Calculated properties

[r²SCAN] Sc4RuPd3 in P4/mmm: modulus of rigidity = 48.8 GPa, elastic modulus = 130 GPa, lateral contraction ratio ν = 0.33, crystal density = 7.14 g/cc, bulk modulus = 128 GPa, universal anisotropy index A^U = 0.10
[r²SCAN] BaZn2Ga in Amm2, No. 38: modulus of rigidity = 21.9 GPa, elastic modulus = 56.3 GPa, lateral contraction ratio ν = 0.29, crystal density = 5.88 g/cc, bulk modulus = 43.8 GPa, universal anisotropy index A^U = 0.91
[r²SCAN] PrAuSn in P63mc, No. 186: modulus of rigidity = 41.8 GPa, elastic modulus = 107 GPa, lateral contraction ratio ν = 0.28, crystal density = 9.92 g/cc, bulk modulus = 77.3 GPa, universal anisotropy index A^U = 0.35
[r²SCAN] Mg6NiRh5 in Immm: modulus of rigidity = 64.0 GPa, elastic modulus = 164 GPa, lateral contraction ratio ν = 0.28, crystal density = 6.82 g/cc, bulk modulus = 123 GPa, universal anisotropy index A^U = 0.35